hexagonal Sr (10-10) on top of hexagonal Pd2Si (10-10), lattice match 2 was studied in r²SCAN+rVV10, where its shortest distance across equals 2.86 Å and its contact potential equals -2.03 eV. Within HSE06 with spin–orbit coupling, the Ge0.875Sn0.125–Si0.21875Ge0.65625Sn0.125 heterointerface grown on Ge0.885Sn0.115(001) is found to have an electron barrier from the first layer into the second of 0.273 eV, a hole barrier from the first layer into the second of 0.121 eV, a calculated first layer's gap of 0.277 eV and a calculated second layer's gap of 0.670 eV. the 2D heterostructure Bi2Te2S/ZrNBr was studied in r²SCAN+rVV10, where its binding energy equals 13.2 meV/Å², its spacing equals 3.64 Å and its interface dipole equals 0.0605 eV. L12 CuAu3 (110) on top of zinc-blende BeTe (110) was studied in r²SCAN+rVV10 (remark: this method failed a lab check: work of separation), where its work of separation equals 1.33 J/m². tetragonal CuAlS2 (110) on a cubic Si (100) substrate, lattice match 3 was studied in r²SCAN+rVV10 with HSE06 band edges, where its valence offset (film less substrate) equals -1.15 eV and its conduction offset (film less substrate) equals 0.873 eV. The (111) surface of Tl2Ge2O7 in C2/m was studied in DFT (r2SCAN), where its surface energy equals 0.9 J/m². Within r²SCAN+rVV10, tetragonal TaO2 (100) on top of trigonal MgI2 (01-11), lattice match 3 (remark: this method failed a lab check: work of separation) is found to have a work of separation of 0.725 J/m². AlFe on top of HfO2 was studied in DFT (r2SCAN) (remark: a learned potential made the glass), where its work function of the parted electrode equals 4.12 eV and its unrelaxed work of separation equals 2.08 J/m². Within r²SCAN+rVV10, P-6m2 TaN(11-20) on Pnma TlAgTe(001) is found to have a shortest distance across of 2.56 Å and an interface dipole of 0.374 eV. F-43m CdS(111)B on F-43m AlAs(111)A, fit 3 was studied in r²SCAN+rVV10, where its work of separation equals 2.19 J/m², its shortest distance across equals 2.29 Å and its interface dipole equals 0.457 eV. Within HSE06 with spin–orbit coupling, the AlAs0.875P0.125–ZnSe0.9375Te0.0625 heterointerface grown on ZnSe0.9375Te0.0625(110) is found to have a hole barrier from the first layer into the second of 0.357 eV, a calculated first layer's gap of 1.97 eV and a calculated second layer's gap of 2.18 eV. rutile RuO2 (101) on top of InSe (0001) [P63/mmc] was studied in r²SCAN+rVV10, where its shortest distance across equals 2.78 Å and its interface dipole equals 0.426 eV.